DFT results

gaseous SiMe2(NHMe), name: dimethyl(methylamido)silicon by ωB97M-V//ωB97X-D3(BJ) -> rms radius of the hole orbital for vertical ionization 1.8 angstrom
hydrogen interstitial (H_i) in low-density amorphous InGaZnO4, density 5.24 g/cc, 168-atom model no. 1 by HSE06 + transition-state theory with r2SCAN prefactors (remark: a learned potential made the glass; the activation energy is too high, to judge by measurements) -> base-10 logarithm of the defect diffusivity in cm²/s at 100 °C in the +1 charge state -17.5, base-10 logarithm of the defect diffusivity in cm²/s at 200 °C in the +1 charge state -14.1, base-10 logarithm of the defect diffusivity in cm²/s at 300 °C in the +1 charge state -11.8, base-10 logarithm of the defect diffusivity in cm²/s at 400 °C in the +1 charge state -10.3